Calculated properties

CoO2Se2Sr2Zn in Cm, neutral O interstitial, 32-atom cell, from the pure elements; DFT-PBEsol; ΔEf: -0.94 eV
S5Te2Zn7 in Cm, neutral vacant Zn site (site 3 of 7), 28-atom cell, from the pure elements; PET-OMat-S (machine-learned potential); ΔEf: 2.67 eV
Cr2MnSe4 in P-1, neutral antisite Cr on the Mn sublattice, 28-atom cell, from the pure elements; PET-OMat-S (machine-learned potential) (remark: doubtful); ΔEf: 0.18 eV
Li2WF6 in P-31m, neutral O interstitial, 27-atom cell, from the pure elements; DFT-r2SCAN; ΔEf: -3.65 eV
CrO6Pd2, neutral vacant O site (next to 1 Cr and 2 Pd) in a sheet, 27-atom cell, from the pure elements; DFT-HSE06 (remark: doubtful: it includes the strain energy of another functional's geometry); ΔEf: 1.67 eV
ordered KTa0.75Nb0.25O3 in Im-3m, neutral vacant O site (next to 1 Nb and 1 Ta), 40-atom cell, from the pure elements; optB86b-vdW (remark: doubtful: it includes the strain energy of another functional's geometry); ΔEf: 6.04 eV
MgZn2S3 in Cmc21, neutral Zn vacancy, 48-atom cell, from the pure elements; DFT-PBEsol (remark: doubtful); ΔEf: 4.49 eV
La2NTe in Cccm, neutral Te vacancy, 32-atom cell, from the pure elements; r²SCAN+D3(BJ)-ATM (remark: doubtful: it includes the strain energy of another functional's geometry); ΔEf: 3.92 eV
HfIn2Se3 in P2_1/m, neutral vacant Hf site, 48-atom cell, from the pure elements; DFT-HSE06 (remark: doubtful: it includes the strain energy of another functional's geometry); ΔEf: 4.60 eV
CrMg6MnO8 in P4/mmm, neutral vacant Mg site (site 1 of 3), 32-atom cell, from the pure elements; r²SCAN+rVV10 (remark: doubtful: it includes the strain energy of another functional's geometry); ΔEf: 1.71 eV
Ti3W5 in C2/m, neutral antisite Ti on the W sublattice (next to 2 Ti and 6 W), 24-atom cell, Ti-rich; r²SCAN+SOC (remark: doubtful: it includes the strain energy of another functional's geometry); ΔEf: 0.10 eV
Cs2I6NaV in P-3m1, neutral Na interstitial, 30-atom cell, from the pure elements; r²SCAN+D3(BJ)-ATM (remark: doubtful: it includes the strain energy of another functional's geometry); ΔEf: -2.31 eV
PPt5Tl in P4/mmm, neutral antisite Tl on the Pt sublattice (11-fold site), 28-atom cell, from the pure elements; PET-OMat-S (machine-learned potential); ΔEf: 1.92 eV
Al3Cu4Zn in Pmma, neutral vacant Zn site, 32-atom cell, from the pure elements; r²SCAN+D3(BJ)-ATM; ΔEf: 0.97 eV
BaGe2YZn2 in P6_3/mmc, neutral vacant Y site, 36-atom cell, from the pure elements; r²SCAN+SOC (remark: doubtful: it includes the strain energy of another functional's geometry); ΔEf: 3.24 eV
Li4OsH6 in R-3c, neutral Os vacancy, 44-atom cell, from the pure elements; DFT-PBEsol; ΔEf: 5.58 eV
In3GaAl4As8 in Pm, neutral As vacancy (site 8 of 8), 32-atom cell, from the pure elements; GAM (remark: doubtful: it includes the strain energy of another functional's geometry); ΔEf: 2.27 eV
MgCu6Al in P-6m2, neutral Al-on-Cu antisite (site 1 of 2), 24-atom cell, from the pure elements; DFT-PBEsol (remark: doubtful); ΔEf: -0.01 eV
ordered ZnS0.125Se0.5Te0.375 in Pm, neutral vacant Te site (site 2 of 3), 32-atom cell, from the pure elements; DFT (LDA) (remark: doubtful: it includes the strain energy of another functional's geometry); ΔEf: 3.32 eV
O4TaV in P2/c, neutral vacant vanadium site, 24-atom cell, from the pure elements; DFT-HSE06 (remark: doubtful: it includes the strain energy of another functional's geometry); ΔEf: 7.02 eV
Pb4Cd3SnSe8 in Pm, neutral Se vacancy (site 8 of 8), 32-atom cell, from the pure elements; BLYP (remark: doubtful: it includes the strain energy of another functional's geometry); ΔEf: 2.18 eV
CSi10Sn in Pm, neutral vacant Si site (site 7 of 10), 48-atom cell, from the pure elements; SCAN+rVV10 (remark: doubtful: it includes the strain energy of another functional's geometry); ΔEf: 3.94 eV
Al2CuTi3 in P2/m, neutral antisite Al on the Cu sublattice, 24-atom cell, from the pure elements; r²SCAN+D3(BJ)-ATM; ΔEf: -0.80 eV
Zn6S3Se2Te in Cm, neutral S vacancy (site 1 of 3), 36-atom cell, from the pure elements; DFT-PBEsol; ΔEf: 3.62 eV